Computed values

a-In–Ga–Zn–O with cation ratio In:Ga:Zn = 2:2:1, hydroxyl's O at interstitial H (charge +1) by LAK with a full core hole on r²SCAN geometries (remark: such values missed their lab check; a learned potential made the glass; some sites include a lasting rearrangement of the glass) => O K-edge absorption centroid shift relative to the same atom without the defect, averaged over 16 sites 0.92 eV, change in centroid energy of an atom's O K-edge absorption on introducing the defect, lowest of 16 sites 0.65 eV, shift in the centre of gravity of the O K-edge absorption with respect to the same atom in the absence of the defect, maximum across 16 sites 1.37 eV, 1σ spread in the O K-edge centroid shift across 16 sites 0.21 eV, O K-edge XAS center-of-mass shift vs. the same atom with no defect (avg. of the 3 sites with 1 O–Ga and 1 O–Zn bonds) 0.77 eV, O K-edge XAS center-of-mass shift vs. the same atom with no defect (avg. of the 3 sites with 1 O–In and 1 O–Ga bonds) 1.16 eV
a-In–Ga–Zn–O with cation ratio In:Ga:Zn = 2:1:1, hydroxyl's O at interstitial H (charge +1) by r²SCAN with half a core hole (remark: such values missed their lab check; a learned potential made the glass; some sites aren't minima in HSE06; some sites include a lasting rearrangement of the glass) => O K-edge absorption centroid shift relative to the same atom without the defect, averaged over 16 sites 1.44 eV, change in centroid energy of an atom's O K-edge absorption on introducing the defect, lowest of 16 sites 1.08 eV, shift in the centre of gravity of the O K-edge absorption with respect to the same atom in the absence of the defect, maximum across 16 sites 1.75 eV, 1σ spread in the O K-edge centroid shift across 16 sites 0.19 eV
a-In–Ga–Zn–O with cation ratio In:Ga:Zn = 1:3:2, hydroxyl's O at interstitial H (charge +1) by LAK with a full core hole on r²SCAN geometries (remark: such values missed their lab check; a learned potential made the glass) => O K-edge absorption centroid shift relative to the same atom without the defect, averaged over 16 sites 0.90 eV, change in centroid energy of an atom's O K-edge absorption on introducing the defect, lowest of 16 sites 0.60 eV, shift in the centre of gravity of the O K-edge absorption with respect to the same atom in the absence of the defect, maximum across 16 sites 1.31 eV, 1σ spread in the O K-edge centroid shift across 16 sites 0.21 eV
low-density amorphous InGaZnO4 (4.75 g/cm³), O atom (of those within 4 Å) whose 1s level changes most at an O vacancy (charge +2) by LAK with a full core hole on r²SCAN geometries (remark: such values missed their lab check; a learned potential made the glass; some sites include a lasting rearrangement of the glass) => O K-edge absorption centroid shift relative to the same atom without the defect, averaged over 15 sites -0.10 eV, change in centroid energy of an atom's O K-edge absorption on introducing the defect, lowest of 15 sites -0.38 eV, shift in the centre of gravity of the O K-edge absorption with respect to the same atom in the absence of the defect, maximum across 15 sites 0.24 eV, 1σ spread in the O K-edge centroid shift across 15 sites 0.18 eV
a-In–Ga–Zn–O with cation ratio In:Ga:Zn = 5:1:6, O atom (of those within 4 Å) whose 1s level changes most at an O vacancy (charge 0) by LAK with a full core hole on r²SCAN geometries (remark: such values missed their lab check; a learned potential made the glass; some sites may ionize in a larger cell; some sites include a lasting rearrangement of the glass) => O K-edge absorption centroid shift relative to the same atom without the defect, averaged over 15 sites 0.01 eV, change in centroid energy of an atom's O K-edge absorption on introducing the defect, lowest of 15 sites -0.41 eV, shift in the centre of gravity of the O K-edge absorption with respect to the same atom in the absence of the defect, maximum across 15 sites 0.27 eV, 1σ spread in the O K-edge centroid shift across 15 sites 0.17 eV
a-In–Ga–Zn–O with cation ratio In:Ga:Zn = 1:2:1, O atom (of those within 4 Å) whose 1s level changes most at an O vacancy (charge +2) by r²SCAN with a full core hole (remark: such values missed their lab check; a learned potential made the glass; some sites include a lasting rearrangement of the glass) => O K-edge absorption centroid shift relative to the same atom without the defect, averaged over 16 sites -0.07 eV, change in centroid energy of an atom's O K-edge absorption on introducing the defect, lowest of 16 sites -0.61 eV, shift in the centre of gravity of the O K-edge absorption with respect to the same atom in the absence of the defect, maximum across 16 sites 0.83 eV, 1σ spread in the O K-edge centroid shift across 16 sites 0.35 eV
amorphous In-Ga-Zn oxide (In:Ga:Zn = 2:1:2), hydroxyl's O at interstitial H (charge +1) by LAK with a full core hole on r²SCAN geometries (remark: such values missed their lab check; a learned potential made the glass; some sites aren't minima in HSE06; some sites include a lasting rearrangement of the glass) => O K-edge absorption centroid shift relative to the same atom without the defect, averaged over 14 sites 1.00 eV, change in centroid energy of an atom's O K-edge absorption on introducing the defect, lowest of 14 sites 0.60 eV, shift in the centre of gravity of the O K-edge absorption with respect to the same atom in the absence of the defect, maximum across 14 sites 1.47 eV, 1σ spread in the O K-edge centroid shift across 14 sites 0.24 eV, O K-edge XAS center-of-mass shift vs. the same atom with no defect (avg. of the 3 sites with 2 O–In and 1 O–Zn bonds) 1.22 eV, O K-edge XAS center-of-mass shift vs. the same atom with no defect (avg. of the 3 sites with 1 O–In and 1 O–Zn bonds) 0.87 eV
amorphous In-Ga-Zn oxide (In:Ga:Zn = 3:1:2), hydroxyl's O at interstitial H (charge +1) by r²SCAN with a full core hole (remark: such values missed their lab check; a learned potential made the glass; some sites include a lasting rearrangement of the glass) => O K-edge absorption centroid shift relative to the same atom without the defect, averaged over 16 sites 0.92 eV, change in centroid energy of an atom's O K-edge absorption on introducing the defect, lowest of 16 sites 0.71 eV, shift in the centre of gravity of the O K-edge absorption with respect to the same atom in the absence of the defect, maximum across 16 sites 1.18 eV, 1σ spread in the O K-edge centroid shift across 16 sites 0.17 eV, O K-edge XAS center-of-mass shift vs. the same atom with no defect (avg. of the 6 sites with 2 O–In and 1 O–Zn bonds) 0.89 eV, shift of the centroid of the O K-edge absorption (relative to the same atom without the defect, mean over the 3 sites where it's bonded to 3 In) 1.01 eV
a-Ga2O3, O atom (of those within 4 Å) whose 1s level changes most at an O vacancy (charge 0) by r²SCAN with half a core hole (remark: such values missed their lab check; a learned potential made the glass; some sites include a lasting rearrangement of the glass) => O K-edge absorption centroid shift relative to the same atom without the defect, averaged over 17 sites -0.19 eV, change in centroid energy of an atom's O K-edge absorption on introducing the defect, lowest of 17 sites -0.61 eV, shift in the centre of gravity of the O K-edge absorption with respect to the same atom in the absence of the defect, maximum across 17 sites 0.33 eV, 1σ spread in the O K-edge centroid shift across 17 sites 0.26 eV, shift of the centroid of the O K-edge absorption (relative to the same atom without the defect, mean over the 12 sites where it's bonded to 3 Ga) -0.14 eV, shift of the centroid of the O K-edge absorption (relative to the same atom without the defect, mean over the 3 sites where it's bonded to 4 Ga) -0.24 eV
amorphous In-Ga oxide (In:Ga = 1:1), hydroxyl's O at interstitial H (charge +1) by r²SCAN with a full core hole (remark: such values missed their lab check; a learned potential made the glass; some sites include a lasting rearrangement of the glass) => shift of the centroid of the O K-edge absorption (relative to the same atom without the defect, mean over the 3 sites where it's bonded to 3 In) 0.93 eV, O K-edge XAS center-of-mass shift vs. the same atom with no defect (avg. of the 4 sites with 1 O–In and 1 O–Ga bonds) 1.18 eV